DFT results

formula	space group	case	method	remark	result
ZnCaP	C2/m, monoclinic	(001) surface plane, t_film = 6.3 Å	hybrid DFT (HSE06)	-	calculated bandgap energy 1.43 eV
ZnIr3Ru2	P4/mmm, tetragonal	(101) surface plane, t_film = 13.1 Å	DFT (r2SCAN)	-	calculated bandgap energy 0.00 eV
InY4Se3	I4/mmm, tetragonal	neutral H interstitial (H_i), vs. pure elements, 32 atoms/cell	MACE-MPA-0 (machine-learned potential)	-	defect formation enthalpy ΔHf 0.05 eV
CoMn3	I4/mmm, tetragonal	(100) surface plane, t_film = 8.7 Å	DFT-PBEsol	doubtful	average nearest-neighbour interatomic distance 2.396 Å; film thickness (nucleus to nucleus) 7.066 Å; minimum distance between any two atoms 2.369 Å
Al2AuTi3	Cmmm, orthorhombic	(010) surface plane, t_film = 17.6 Å	BLYP	-	work function Φ 3.74 eV
PtNiFe6N2	Fm-3m, cubic	-	DFT-PBEsol	-	magnetic moment per atom 1.57 Bohr magnetons per atom
In2HfO5	-	(001) film, about 11 Å thick (on the ordered crystal's own axes), with Ga for the outermost In	hybrid DFT (HSE06)	-	VBM depth below vacuum 7.86 eV
Y8Ca	I4/mmm, tetragonal	(110) surface plane, t_film = 15.0 Å	DFT (r2SCAN)	-	average nearest-neighbour interatomic distance 3.477 Å; film thickness (nucleus to nucleus) 12.61 Å; minimum distance between any two atoms 3.402 Å
In4AlP4Sb	Cm	neutral In vacancy (site 1 of 4), 30-atom cell	PBE0	doubtful	total magnetic moment per cell 1 μB
In2ZnPd8	-	(110) film, approximately 12 Å thick, indexed in the ordered unit cell, with Cd on the outermost In sites	DFT-PBEsol	-	work function Φ 4.67 eV
NiPt2Fe	I-4m2, tetragonal	(100) surface plane, t_film = 3.7 Å	DFT (r2SCAN)	-	magnetic moment per atom 1.27 Bohr magnetons per atom
BaPt2InSn	P21/m	(010) surface, 7.0 Å film	WC	doubtful: it includes the strain energy of another functional's geometry	E_surf 0.97 J m-2
CsInBr3	Fm-3m	(110) surface, 8.0 Å film	DFT-PBEsol	-	E_surf 0.10 J m-2
Sc3As2Se	C2/c, monoclinic	-	vdW-DF-cx	-	N(E) within ~0.4 eV of EF 0.350 states/eV per atom
Ba3Sb2P	P-62m, hexagonal	neutral P interstitial (P_i), 36-atom host supercell	DFT (r2SCAN)	-	maximum host-atom displacement Δr_max 0.368 Å
Al2Ni	I4/mmm, tetragonal	(100) surface plane, t_film = 4.0 Å	DFT (LDA)	doubtful: it includes the strain energy of another functional's geometry	E_surf 1.67 J m-2
Ta2Ti2C3	P-1, triclinic	-	r²SCAN+SOC	-	N(E) within ~0.4 eV of EF 0.324 states/eV per atom
RhNb	P4/mmm, tetragonal	Na at the Rh position (Na_Rh), 1/16 substitution	DFT (r2SCAN)	-	N(E) within ~0.4 eV of EF 0.791 states/eV per atom
GaAlSc6Y2N10	C2, monoclinic	-	SevenNet-l3i5 (machine-learned potential)	-	volume 11.8 Å^3/atom
HfSc4N4	I4/m, tetragonal	-	DFT-PBEsol	-	N(E) within ~0.4 eV of EF 0.316 states/eV per atom
InAlScYN4	Cm, monoclinic	-	SevenNet-0 (machine-learned potential)	-	volume 12.0 Å^3/atom
AlGa3Ag	P63mc, hexagonal	(10-10) surface plane, t_film = 10.2 Å	hybrid DFT (HSE06)	-	calculated bandgap energy 0.00 eV
Ti2Co3Ir	Pmn21	-	DFT (LDA)	doubtful: it includes the strain energy of another functional's geometry	mixing energy relative to TiIr2 and TiCo2 in the Pnma structure -15.14 meV atom⁻¹
GaPO2S2	P1, triclinic	Sb at the S position (Sb_S) (site 1 of 2), 1/12 substitution	DFT-PBEsol	-	calculated occupied-unoccupied gap 0.565 eV